Computed values

VSi<sub>2</sub> (#180), randomly located silicon vacancy defects (V_Si), 12.2 per 100 lattice sites, i.e. 18% of the Si sublattice, ferromagnetic initialization by PBEsol (remark: the lattice partly rebuilt itself on relaxing; a cell changed shape, which a film might not allow) -> shortest V–V distance 2.36 Å, smallest separation between any vanadium atom and its nearest silicon neighbour 2.28 Å, shortest Si–Si distance 2.29 Å